| compound | case | functional | remark | thermodynamic threshold (T = 0 K) [eV] |
|---|---|---|---|---|
| the gas-phase dissociative ionization e⁻ + Mo(CO)2(PH3) → Mo(CO)2 + PH3⁺ + 2 e⁻ | - | r2SCAN-D4//ωB97X-D3(BJ) | not checked against measurements; a ground state's spin is unsure | 11.60 |
| gas-phase DEA pathway of Ir(OH)₂ with Ir(OH)⁻ as the ionic fragment and OH as the neutral fragment | - | B2GP-PLYP-D3(BJ)//ωB97X-D3(BJ) | not checked against measurements; a ground state's spin is unsure | 2.67 |
| dipolar dissociation (DD) channel e⁻ + CF₃COF → F⁻ + [CF₂CFO]⁺ + e⁻ (gas phase) | parent molecule: trifluoroacetyl fluoride | ωB97M-V//ωB97X-D3(BJ) | not checked against measurements | 11.11 |
| electron-induced fragmentation of a free Mo(PF₃) molecule into a singly charged molybdenum cation, neutral PF₃ and 2 outgoing electrons | - | r2SCAN-D4//ωB97X-D3(BJ) | not checked against measurements; a ground state's spin is unsure | 7.66 |
| the gas-phase dissociative electron attachment e⁻ + SnH(OH)2 → Sn(OH)2 + H⁻ | - | PBE0-D3(BJ)//ωB97X-D3(BJ) | not checked against measurements | 0.34 |
| gas-phase dissociative ionization e⁻ + Ge(iPr)Cl3 → Ge(iPr)Cl2 + Cl⁺ + 2 e⁻ | - | r2SCAN-D4//ωB97X-D3(BJ) | not checked against measurements | 16.96 |
| gas-phase DEA reaction AlH₂(NH₂) + e⁻ → AlH(NH₂) + H⁻ | - | CCSD(T)//ωB97X-D3(BJ) | not checked against measurements | 2.93 |
| the gas-phase dissociative ionization e⁻ + GaCl(OEt) → Ga(OEt)⁺ + Cl + 2 e⁻ | - | CCSD(T)//ωB97X-D3(BJ) | not checked against measurements | 11.12 |
| dissociative ionization of gaseous CF₃CHFCF₃ into CF₃CHCF₃ + F⁺ + 2 e⁻ by electron impact | parent molecule: 1,1,1,2,3,3,3-heptafluoropropane | B2GP-PLYP-D3(BJ)//ωB97X-D3(BJ) | this method's mean absolute error is over its lab check's limit | 21.91 |
| gas-phase DI process e⁻ + Mo(OAc)₃ → 2e⁻ + Mo(OAc)₂⁺ + OAc | - | r2SCAN-D4//ωB97X-D3(BJ) | not checked against measurements | 11.10 |
| gas-phase dissociative electron attachment e⁻ + SnEtCl3 → SnCl3 + C2H5⁻ | - | r2SCAN-D4//ωB97X-D3(BJ) | not checked against measurements | 2.89 |
| gas-phase DEA reaction C₂H₅ + e⁻ → CH₃CH + H⁻ | parent molecule: ethyl radical | B2GP-PLYP-D3(BJ)//ωB97X-D3(BJ) | not checked against measurements; a ground state's spin is unsure | 4.03 |